[HSE12s] MgCd3O4 [Pmmm]: calculated energy band gap = 1.56 eV
[DFT-LDA] SnSi7C8 [R3m], +1% equibiaxial strain in (0001): calculated energy band gap = 0.87 eV
[r2SCAN+rVV10] MoSn3Te8 [P3m1] (remark: doubtful: it relaxed to a cell whose proportions differ from the given one's by over 8%): calculated energy band gap = 0.00 eV
[hybrid DFT (HSE06)] GeSi7C2 [Imm2], at 3 GPa: calculated energy band gap = 0.00 eV
[HSE06+D3(BJ)] C10H6Cl2AgI4N2 [P-1], fixed C10H6Cl2CuI4N2 cell (remark: doubtful: the cells may be in different spin or electronic states, so their differences needn't come from the stated change): calculated energy band gap = 0.00 eV
[DFT-LDA] CSe2 [P42/mnm], at 4.5 GPa: calculated energy band gap = 0.84 eV
[mBEEF] In3PSb2 [Cm], fixed In3AsSb2 cell: calculated energy band gap = 0.00 eV
[hybrid DFT (HSE06)] Zn2SnGeN4 [Pmn21], +2.25% biaxial strain in (010), no Poisson relaxation: calculated energy band gap = 1.76 eV
[DFT (PBEsol)] KLi2LaCl6 [R3]: calculated energy band gap = 4.51 eV
[hybrid DFT (HSE06)] Mn5CoNi [R3m], -1% equibiaxial strain in (0001): calculated energy band gap = 0.00 eV
[r2SCAN+rVV10] Ca3V2O7 [I4/mmm]: calculated energy band gap = 0.00 eV
[DD-RSH-CAM] Be2F3I [Cm], +1% uniaxial deformation along [010]: calculated energy band gap = 8.47 eV
[DFT (PBEsol)] K6Na6BiSb3 [Cm]: calculated energy band gap = 0.26 eV
[DFT-LDA] CdInGaGeN4 [I-4], -1% uniaxial deformation along [100]: calculated energy band gap = 0.70 eV
[AM05] Ti2SiGe [Pmc21]: calculated energy band gap = 0.00 eV
[HSE06+D3(BJ)] OF2 [I41/amd], at 0.5 gigapascals: calculated energy band gap = 5.57 eV
[HSE12s] Mo2CrRuN4 [P3m1], P3m1 site ordering, fraction of unlike pairs = 4%: calculated energy band gap = 0.00 eV
[hybrid DFT (HSE06)] rutile-type IrO2, +6.75% [110]/[001] shear strain: calculated energy band gap = 0.00 eV; vs experiment: unstrained IrO2 (rutile, P42/mnm): band gap 0 eV (metallic, no gap)
[rVV10] C4H4N8O2 [P21/c], at 3 gigapascals: calculated energy band gap = 1.90 eV
[RS-DDH] MgCd5S6 [C222]: calculated energy band gap = 2.68 eV
[r2SCAN0] C4H6O2Se2 [P-1], on the lattice of C4H6O2S2: calculated energy band gap = 3.67 eV
[WC] HfMnCoSn [F-43m], fixed TiMnCoSn cell: calculated energy band gap = 0.00 eV
[rVV10] C12H10Cl2HgN2O4 [P-1]: calculated energy band gap = 2.04 eV
[rSCAN] Rb3SbTe4 [I-43m]: calculated energy band gap = 0.99 eV
[optB88-vdW] Rb2K2ZnBi2 [R-3m], on the lattice of Cs2K2ZnBi2: calculated energy band gap = 0.38 eV
[BEEF-vdW] Au7Si2 [P-3m1]: calculated energy band gap = 0.00 eV
[DFT (r2SCAN)] BaPb2Te2Se [Immm], fixed SrPb2Te2Se cell: calculated energy band gap = 1.46 eV
[PBE0-1/3] BeCd5Te6 [P3m1]: calculated energy band gap = 2.87 eV
[MN15] C12H14Cl4N4O2Pt [P-1], at 4.5 gigapascals: calculated energy band gap = 4.61 eV
[hybrid DFT (HSE06)] Y2GaInN4 [Cmmm], on the lattice of Y2ScInN4: calculated energy band gap = 0.55 eV
[DFT (PBEsol)] Co2PtSiGe [Amm2], at 6 GPa: calculated energy band gap = 0.00 eV
[r2SCAN+SOC] Ag2TcFCl5 [I4mm]: calculated energy band gap = 0.00 eV